Formula & Symmetry & System & Theory & Remark & Result & observed \\
\hline
SrRuOsO6 & P312 & N substituting for O, 16.7% N & r2SCAN & doubtful & maximum site-projected spin moment 1.149 μ_B & - \\
rhombohedral RbHoS$_2$ & R$\bar{3}$m & - & HSE06 & not the ground state & maximum site-projected spin moment 3.997 μ_B & - \\
triclinic CuTa$_2$O$_6$ (copper(II) tantalate) & P$\bar{1}$ & (100) facet, 10.9-Å-thick slab & PBEsol & not the ground state & maximum site-projected spin moment 0.616 μ_B & - \\
SrCoTeO5 & C2/c & (010) surface, 9.4 Å film & HISS & - & maximum site-projected spin moment 2.625 μ_B & - \\
monoclinic NiC$_4$N$_2$H$_8$O$_4$ & C2/m & 2D sheet, layer number N = 1 & r2SCAN+rVV10 & - & maximum site-projected spin moment 1.672 μ_B & - \\
NaNiO6I & P312 & (11-20) surface, 9.9 Å film & PBEsol & - & maximum site-projected spin moment 0.854 μ_B & - \\
trigonal InSnCrF$_6$ & P3 & 2D sheet, 2-layer slab & r2SCAN+rVV10 & doubtful & maximum site-projected spin moment 2.864 μ_B & - \\
hexagonal GOS(10$\bar{1}$1) slab & - & 8.9-Å-thick slab & PBEsol & - & maximum site-projected spin moment 6.855 μ_B & - \\
CrPd2O6 & C2/m & sheet, 1 layer & r2SCAN+rVV10 & - & maximum site-projected spin moment 1.921 μ_B & - \\
β-BaV$_2$P$_4$O$_{14}$ & - & - & TM & - & maximum site-projected spin moment 1.809 μ_B & - \\
monoclinic Ba$_2$ZnO$_3$ & C2/c & Mn on the Zn site (Mn$_\text{Zn}$), substitution level 1/4 & HSE06 & doubtful: differences from other cells or methods may come from unequal k-meshes, smearings or other settings & maximum site-projected spin moment 4.104 μ_B & - \\
Pr2Fe2O3Se2 & I4/mmm & - & HSEsol & - & maximum site-projected spin moment 3.282 μ_B & - \\
triclinic Y$_2$CuS$_2$Te$_2$O$_{14}$ & P$\bar{1}$ & - & PBEsol & - & maximum site-projected spin moment 0.596 μ_B & - \\
tetragonal CsGdTe$_4$ & P4/nbm & - & HSE06 & - & maximum site-projected spin moment 7.103 μ_B & - \\
tetragonal MnFe$_4$Al$_3$(110) slab & P4/mmm & 9.9-Å-thick slab & PBEsol & - & maximum site-projected spin moment 2.077 μ_B & - \\
rhombohedral MgGd$_3$O & R$\bar{3}$m & - & HSE06 & - & maximum site-projected spin moment 7.112 μ_B & - \\
cubic Cs$_2$VBr$_6$ & Fm$\bar{3}$m & - & N12-SX & - & maximum site-projected spin moment 0.977 μ_B & - \\
monoclinic Fe$_2$P$_2$O$_7$ (ferrous pyrophosphate) & P2$_1$/c & (010) facet, 14.7-Å-thick slab & r2SCAN & - & maximum site-projected spin moment 3.554 μ_B & - \\
cubic Ti$_4$SnTe$_8$ & F$\bar{4}$3m & - & HSE06 & - & maximum site-projected spin moment 0.511 μ_B & - \\
rhombohedral RbEuS$_2$(11$\bar{2}$0) slab & R$\bar{3}$m & 4.1-Å-thick slab & HSE06 & doubtful: the result may have an error that comes from the set-up or the analysis & maximum site-projected spin moment 6.162 μ_B & - \\
monoclinic RbCrI$_3$(100) slab & C2/m & 20.4-Å-thick slab & HSE12 & - & maximum site-projected spin moment 3.861 μ_B & - \\
LN-type zinc metatitanate & - & Ir on the Ti site (Ir$_\text{Ti}$), substitution level 1/8 & PBEsol & doubtful: differences from other cells or methods may come from unequal k-meshes, smearings or other settings & maximum site-projected spin moment 0.484 μ_B & - \\
FeRhPd & P4/nmm & (110) surface, 3.8 Å film & PBEsol+SOC & - & maximum site-projected spin moment 3.069 μ_B; largest orbital moment magnitude on any atom 0.056 μ_B & - \\
monoclinic K$_2$VBr$_6$(001) slab & C2/m & 11.8-Å-thick slab & vdW-DF2 & - & maximum site-projected spin moment 1.274 μ_B & - \\
post-perovskite NaCoF$_3$ & - & - & r2SCAN & - & maximum site-projected spin moment 2.685 μ_B & NaCoF3 (Pnma): ordered moment = 3.4 μB (for Co, 4.2 K) \\
1T-vanadium diselenide & P$\bar{3}$m1 & - & HSE06+D3(BJ) & - & maximum site-projected spin moment 1.502 μ_B & - \\
fergusonite LaNbO4 & C2/c & V substituting for La, 1 in 4 & PBEsol & doubtful: differences from other cells or methods may come from unequal k-meshes, smearings or other settings & maximum site-projected spin moment 1.607 μ_B & - \\
orthorhombic KH$_2$N & P2$_1$2$_1$2 & neutral H vacancy defect (v$_\text{H}$), supercell of 32 atoms & PBEsol & doubtful: the result may have an error that comes from the set-up or the analysis & maximum site-projected spin moment 0.277 μ_B & - \\
trigonal RbMgCrF$_6$(11$\bar{2}$0) slab & P312 & 7.8-Å-thick slab & r2SCAN+rVV10 & - & maximum site-projected spin moment 2.551 μ_B & - \\
LaVO3 & - & (100) film, about 8 Å thick & HSE06 & not the ground state & maximum site-projected spin moment 1.605 μ_B & - \\
K2CuPbN6O12 & Fmmm & - & r2SCAN & - & maximum site-projected spin moment 0.538 μ_B & - \\
rhombohedral TiVO$_3$ & R$\bar{3}$ & - & r2SCAN+rVV10 & - & maximum site-projected spin moment 1.978 μ_B & - \\